Simulation summary

| compound | symmetry | case | theory | remark | result |
|---|---|---|---|---|---|
| gas-phase dissociative electron attachment e⁻ + Ir(NMe2)2 → Ir(NMe2)⁻ + NMe2 | - | - | B2GP-PLYP-D3(BJ)//ωB97X-D3(BJ) | not checked against measurements; spin-contaminated | thermochemical threshold at 0 K 2.78 eV |
| bare W(110) | - | reaction MoOF4 → MoOF3* + F* at a full inhibitor layer of acetic acid (bound by AcOH → C2H3O2* + ½ H2; 7.4 per nm²), 1.48 nm² cell, gas at 10 Pa | transition-state theory on r²SCAN+rVV10 | not checked against measurements; an unconfirmed saddle; each molecule is taken to wait as the bound ion; its electronic state is in doubt; the inhibitors move aside, over an unknown barrier; the top may be a constrained point on the way into the layer; with estimated vibrations | log10(k_rev/s⁻¹) at 400 °C 2.2 |
| polar orthorhombic (Pca21) Hf0.5Zr0.5O2 with Be on 9.38% of the cation sites and compensating vacancies on 4.69% of the O sites | - | stress-free, one quasi-random Zr15Hf14Be3O61 cell | r²SCAN+rVV10 | not checked against measurements | K_VRH 197 GPa; shear modulus (Voigt–Reuss–Hill average) 90 GPa |
| HfO2/Ge(001) interface | - | O atom (bonded to 1 Ge at 1.74 Å and 2 Hf at 2.18 to 2.20 Å; 1.1 Å into the amorphous HfO2 from the interface) in a stack | r²SCAN ΔSCF on HSE06 geometries | atoms' shifts narrowly missed their lab check; one small model of the interface | EB − ⟨EB⟩ for O 1s (average taken inside the amorphous HfO2) 0.75 eV |
| the gas-phase reaction ZnMe(nPr) → ZnMe + nPr | - | - | a collision-limit estimate on CCSD(T)//PBE0-D3(BJ) | not checked against measurements | log10 of the upper limit to the high-pressure-limit rate constant (s⁻¹) at 200 °C -14.8; log10 of the upper limit to the high-pressure-limit rate constant (s⁻¹) at 300 °C -9.0; log10 of the upper limit to the high-pressure-limit rate constant (s⁻¹) at 400 °C -4.9 |
| an O vacancy near the interface of Hf0.5Zr0.5O2/SiO2 on Si(001) | - | 0.4 Å into the amorphous SiO2 from interface 3, the second interface of SiO2 with Hf0.5Zr0.5O2, at a site bonded to 1 Hf + 1 Si + 1 Zr | TASK | one site in one model; one charge is only metastable; not converged with the cell's size; the same calculation in HSE06 missed its lab check | Fermi energy relative to the Si VBM at which charge states +2 and 0 are equally stable -0.43 eV; Fermi energy relative to the Si VBM at which charge states +1 and 0 are equally stable -1.43 eV |
| InP | No. 216 | intrinsic stacking fault (ISF) on (111), ε∥ = −2% (biaxial, in-plane, tension positive), repeat distance 48 Å | r²SCAN | not checked against measurements | theoretical band gap of the unfaulted crystal 1.083 eV |
| amorphous phase of InGaZnO4 (270 K/ps quench) | - | O atom (bonded to 2 Ga and 2 Zn; 3.45 Å from the defect) at interstitial H (charge +1; as a hydroxyl; nearest metals In at 2.5 Å, Zn at 2.5 Å, Zn at 2.7 Å, Zn at 2.7 Å and In at 2.7 Å) | LAK on r²SCAN geometries | such values missed their lab check; a learned potential made the glass | C_Q(¹⁷O) 2.49 MHz |
| HCHO_ad → HCO_ad + H_ad on RhSi(011) (MnP-type, Si-terminated, axes b < a < c) | - | - | r²SCAN+rVV10//rev-vdW-DF2 | the same calculation in rev-vdW-DF2 missed its lab check | activation barrier relative to the adsorbed reactant 0.96 eV; transition-state energy relative to the gas-phase reactant -0.90 eV |
| amorphous HfO2/amorphous Al2O3 heterostructure | - | O atom (bonded to 1 Al at 1.81 Å and 4 Hf at 2.06 to 2.71 Å; 2.3 Å from the defect's centre; 0.5 Å into the amorphous HfO2 from the interface) at an O vacancy (charge -1; spin moment 1 μB; 1.7 Å into the amorphous HfO2 from the interface) in a stack | PBEsol ΔSCF on HSE06 geometries | atoms' shifts narrowly missed their lab check; one small model of the interface; includes a wider rearrangement of the stack | initial-state part of ΔEB(O 1s) w.r.t. the mean EB of interior sites in amorphous HfO2 with the defect absent 0.30 eV; final-state contribution to the O 1s core-level shift relative to the mean line inside defect-free amorphous HfO2 0.06 eV |
| elementary reaction AlH(CH3)2* → AlH(CH3)* + CH3* on the Al-terminated (001) surface of θ-phase CuAl2 with copper preadsorbed at 21.9 atoms/nm² | - | slab area 1.46 × 10⁻¹⁴ cm² per cell | harmonic transition-state theory on r²SCAN+rVV10//rev-vdW-DF2 | the same calculation in rev-vdW-DF2 missed its lab check on clean surfaces' barriers; the surface itself rearranges; a bond is so stretched that an adsorbate may be little more than its pieces; the layer rearranges into a lower form than its reference; an adsorbed state may be short-lived; the layer has a lower arrangement that the search missed; counts from the reactant's rearranged layer; the top may be too high, as its layer is in a higher form than the reactant's; the layer is metastable | log10(k_rev/s⁻¹) at 300 °C, per site at unit coverages 10.5 |
| H-terminated Si(111) (one H per surface Si atom) | - | reaction Si-H* + InMe3 → Si-InMe2* + CH4 (ligand exchange on a hydrogen-ended surface), simulation box cross-sectional area: 1.15 nm2 | HSE06-D3(BJ)//r²SCAN+rVV10 | its k-points omit Γ, so the gap may be too wide | position of the reacted slab's lowest empty electronic state relative to E_vac after release of any product gas -3.23 eV |